Calculated properties

At the DFT (r2SCAN) level, an O vacancy near the Al₂O₃/As-terminated In₀.₅Ga₀.₅As(001) interface (5.2 Å into the amorphous Al2O3 from interface 2, the lower As-terminated (001) face of In0.5Ga0.5As against Al2O3, at a site bonded to 3 Al) (remark: one site in one model; shallow levels aren't counted) shows a q (E_VBM ≤ E_F ≤ E_CBM, In₀.₅Ga₀.₅As) of 0.00 e.